{"compound": "CoCu2Ni(11-20) surface", "space_group": "#166", "system": "slab thickness = 4.9 Å", "method": "optB88-vdW", "calculated band gap [eV]": 0.0}
{"compound": "Co3MoNi4", "space_group": "#139", "method": "HISS", "calculated band gap [eV]": 0.0}
{"compound": "BiN2STi4(11-20) surface", "space_group": "#187", "system": "slab thickness = 8.0 Å", "method": "BEEF-vdW", "calculated band gap [eV]": 0.0}
{"compound": "S6Sc5Y", "space_group": "#12", "method": "r2SCAN", "calculated band gap [eV]": 0.0}
{"compound": "Mg2NiRhSb2(010) surface", "space_group": "#72", "system": "slab thickness = 18.6 Å", "method": "HSE06", "calculated band gap [eV]": 0.0}
{"compound": "CoCu4Pt2(100) surface", "space_group": "#71", "system": "slab thickness = 6.7 Å", "method": "WC", "calculated band gap [eV]": 0.0}
{"compound": "CaPdAuGa2", "space_group": "P4/nmm", "system": "(100) surface, 6.3 Å film", "method": "HSE06", "calculated band gap [eV]": 0.0}
{"compound": "Pd5Sc4Y(110) surface", "space_group": "#123", "system": "slab thickness = 9.4 Å", "method": "HSE06", "calculated band gap [eV]": 0.0}
{"compound": "Fe5Sn(10-10) surface", "space_group": "#164", "system": "slab thickness = 3.5 Å", "method": "HISS", "calculated band gap [eV]": 0.0}
{"compound": "CoPPd(100) surface", "space_group": "#129", "system": "slab thickness = 7.1 Å", "method": "TM", "calculated band gap [eV]": 0.0}
{"compound": "Mg4MnSTe4", "space_group": "I-4", "system": "(100) surface, 19.7 Å film", "method": "HISS", "calculated band gap [eV]": 2.2}
{"compound": "AlIrTaTc(110) surface", "space_group": "#216", "system": "slab thickness = 13.1 Å", "method": "HSE12s", "calculated band gap [eV]": 0.0}
{"compound": "Al3CuNi(11-20) surface", "space_group": "#160", "system": "slab thickness = 8.3 Å", "method": "HSE06", "calculated band gap [eV]": 0.0}
{"compound": "Au3KSn3(100) surface", "space_group": "#59", "system": "slab thickness = 9.3 Å", "method": "HSE12s", "calculated band gap [eV]": 0.0}
{"compound": "SrScCuTe3", "space_group": "Cmcm", "method": "PBE0", "calculated band gap [eV]": 1.6}
{"compound": "Au4Fe(001) surface", "space_group": "#139", "system": "slab thickness = 9.9 Å", "method": "HSE06", "calculated band gap [eV]": 0.0}
{"compound": "CaHf2N4Sc(110) surface", "space_group": "#74", "system": "slab thickness = 4.6 Å", "method": "HSE06", "calculated band gap [eV]": 0.0}
{"compound": "MgSSe3Zn3(11-20) surface", "space_group": "#156", "system": "slab thickness = 9.9 Å", "method": "HSEsol", "calculated band gap [eV]": 3.2}
{"compound": "Ag2As2Si(110) surface", "space_group": "#122", "system": "slab thickness = 7.2 Å", "method": "sX-LDA", "calculated band gap [eV]": 1.3}
{"compound": "Al4ScY5(110) surface", "space_group": "#123", "system": "slab thickness = 5.0 Å", "method": "HSE06", "calculated band gap [eV]": 0.0}
{"compound": "AgBiF2S(110) surface", "space_group": "#63", "system": "slab thickness = 11.0 Å", "method": "r2SCAN+D3(BJ)", "remark": "doubtful: the cells may differ in a second way, such as a distortion that only some of them made, so their differences needn't come from the stated change", "calculated band gap [eV]": 2.8}
{"compound": "BaPdSr3(110) surface", "space_group": "#36", "system": "slab thickness = 14.8 Å", "method": "PBEsol", "calculated band gap [eV]": 0.0}
{"compound": "IrMgSc2", "system": "(110) film, approximately 9 Å thick, indexed in the ordered unit cell, with Ru on the outermost Ir sites", "method": "r2SCAN", "calculated band gap [eV]": 0.0}
{"compound": "La2PtSe(10-10) surface", "space_group": "#166", "system": "slab thickness = 12.0 Å", "method": "HSE03", "calculated band gap [eV]": 0.0}
{"compound": "C6Hf5Sc(010) surface", "space_group": "#12", "system": "slab thickness = 14.7 Å", "method": "r2SCAN", "calculated band gap [eV]": 0.0}
{"compound": "CaPZr(100) surface", "space_group": "#129", "system": "slab thickness = 10.2 Å", "method": "r2SCAN", "calculated band gap [eV]": 0.0}
{"compound": "PS3Tl", "space_group": "#71", "method": "OFR2", "calculated band gap [eV]": 1.9}
{"compound": "AgAl3Ni(11-20) surface", "space_group": "#160", "system": "slab thickness = 5.7 Å", "method": "LDA", "calculated band gap [eV]": 0.0}
{"compound": "Al5Ni4Ta(110) surface", "space_group": "#123", "system": "slab thickness = 4.0 Å", "method": "HSE06", "calculated band gap [eV]": 0.0}
{"compound": "Al4Ir3Rh(100) surface", "space_group": "#139", "system": "slab thickness = 4.2 Å", "method": "HSE12", "calculated band gap [eV]": 0.0}
{"compound": "Zn4STe2Se", "space_group": "Pm", "method": "HSE06", "calculated band gap [eV]": 1.6}
{"compound": "V8W(101) surface", "space_group": "#139", "system": "slab thickness = 11.3 Å", "method": "HSE06", "calculated band gap [eV]": 0.0}